First-principles data

compound & symmetry & system & method & remark & result & measured \\
\hline
manganese tetraboride & - & (010) thin film, with a thickness of about 11 Å & HISS & doubtful & work function 5.9 eV & - \\
intermetallic SrTaIr$_2$Al & I$\bar{4}$m2 & - & DFT (PBEsol) & - & DOS within ~0.4 eV of E$_F$ 0.741 states/eV per atom & - \\
intermetallic Ca$_2$Pd$_2$Cu & Immm & (100) surface plane, d$_{slab}$ = 6.4 Å & HSE06 hybrid DFT & - & work function 3.3 eV & - \\
InAl9Sb10 & P1 & - & DD-RSH-CAM & - & calculated largest spacing between adjacent energy levels near the Fermi level 1.635 eV; calculated E$_{gap}$ (HOMO-LUMO) 1.635 eV & - \\
SrRuRhP$_2$ (strontium ruthenium rhodium phosphide) & I$\bar{4}$m2 & substitutional potassium on the strontium site, 1-in-5 replacement & r2SCAN+SOC & doubtful: it includes the strain energy of another functional's geometry & substitutional energy 1.2 eV & - \\
InBi$_3$Te$_4$ (indium bismuth telluride) & I4/mmm & - & SevenNet-l3i5 (machine-learned potential) & - & bulk modulus 41 GPa & - \\
Sr$_2$Zr$_3$O$_8$ (strontium zirconium oxide) & C2/m & (110) surface plane, d$_{slab}$ = 16.9 Å & r2SCAN meta-GGA & - & surface energy per unit area 1.1 J/m² & - \\
intermetallic PtNi$_2$Cu$_3$ & P3m1 & - & DFT (PBEsol) & - & cell parameter a 2.586 Å; cell length c 12.28 Å; ρ 11.75 g/cm³; mean NN distance 2.488 Å; shortest interatomic distance 2.466 Å & - \\
beryllium selenide & - & 2D sheet & TASK & - & IP 6.1 eV & - \\
Ti$_2$PtNiGe$_2$ (titanium platinum nickel germanide) & Pm & neutral missing titanium atom (site 8 of 8), calculated in a cell of 48 atoms & r2SCAN meta-GGA & - & average outward displacement of the defect's nearest neighbors -0.013 Å; max. displacement of host atoms 0.111 Å & - \\
MnCoTe$_2$ (manganese cobalt telluride) & P$\bar{4}$m2 & 2D sheet, 3-layer-thick film & rVV10 & doubtful: the cells may be in different spin or electronic states, so their differences needn't come from the stated change & work function 4.5 eV & - \\
RbNaHg$_2$Br$_6$ (rubidium sodium mercury bromide) & R$\bar{3}$ & (11$\bar{2}$0) surface plane, d$_{slab}$ = 14.2 Å & r2SCAN meta-GGA & doubtful: it includes the strain energy of another functional's geometry & surface energy per unit area 0.1 J/m² & - \\
Zr$_2$TiN$_3$ (zirconium titanium nitride) & P$\bar{6}$2c & - & r2SCAN meta-GGA & - & DOS within ~0.4 eV of E$_F$ 0.556 states/eV per atom; mixing energy relative to TiN and ZrN in the P$\bar{6}$2m structure 53.39 meV atom⁻¹ & - \\
CoPTe & P2$_1$/c & - & DFT (PBEsol) & without LO-TO splitting & top zone-centre optical mode 393 cm^-1 & - \\
hexagonal close-packed tin & - & (11$\bar{2}$0) surface plane, d$_{slab}$ = 8.4 Å & HSE06 hybrid DFT & - & calculated band gap E$_g$ 0.0 eV & bulk Sn (α (gray tin), Fd-3m): band gap = 0.0 eV (zero-gap) \\
Cu2AlTeSe2 & Cmc21 & (100) surface, 11.8 Å film & HSE06 hybrid DFT & doubtful: it includes the strain energy of another functional's geometry & surface energy per unit area 0.2 J/m² & - \\
neptunium(IV) oxide & Fm$\bar{3}$m & - & r2SCAN+SOC & - & largest on-site spin moment 2.911 μB; largest single-atom μ$_{orb}$ (magnitude) 1.463 μB & - \\
Ta$_5$VCN$_5$ & P3m1 & substitutional tin on the vanadium site, 1-in-4 replacement & r2SCAN meta-GGA & - & substitutional energy 5.6 eV & - \\
Ba2AuO2Br & R-3m & Te substituting for Br, 1 in 4 & vdW-DF2 & - & substitutional energy 3.1 eV & - \\
intermetallic Co$_3$Cu & P$\bar{6}$m2 & - & MS-B86bl & - & DOS within ~0.4 eV of E$_F$ 0.733 states/eV per atom; spin polarization P close to the Fermi level -58.39 %; largest on-site spin moment 1.798 μB & - \\
Pb$_7$SnS$_8$ (lead tin sulfide) & I4/mmm & substitutional antimony on the lead site (site 1 of 2), 1-in-14 replacement & r2SCAN meta-GGA & - & cell parameter a 8.453 Å; cell length c 11.98 Å; mean distance between the dopant and its 6 nearest neighbours 2.932 Å; per-atom volume change ΔV/V$_0$ 1.228 % & - \\
intermetallic Sr$_2$Pt$_2$InSn$_3$ & Cm & - & HSE06 hybrid DFT & - & DOS within ~0.2 eV of E$_F$ 0.326 states/eV per atom & - \\
Y$_3$Sc$_2$In$_2$N$_7$ (yttrium scandium indium nitride) & R3m & - & GW (G₀W₀@PBEsol) & - & calculated largest spacing between adjacent energy levels near the Fermi level 1.580 eV; calculated E$_{gap}$ (HOMO-LUMO) 1.580 eV & - \\
HfMoS$_2$TeSe & Imm2 & - & PET-MAD-S 1.6 (machine-learned potential) & - & ΔE$_f$ -1.0 eV/atom & - \\